First-principles data

HSE06 hybrid DFT predicts that Hf3Zn2(101) surface (P4/mmm) (9.5 Å slab) has an electron work function of 3.98 eV.
r²SCAN+rVV10+SOC predicts that HfZr2Ru3(10-10) surface (P-3m1) (11.8 Å slab) has an electron work function of 3.49 eV.
r2SCAN meta-GGA gives a (100)-oriented film of Ca2Pd2Cu (thickness: approx. 7 Å, indexing: ordered cell, substitution: Sr for outermost Ca) an electron work function of 2.82 eV.
r2SCAN meta-GGA gives BaAgF6(11-20) surface (R-3m) (3.8 Å slab) an electron work function of 7.67 eV.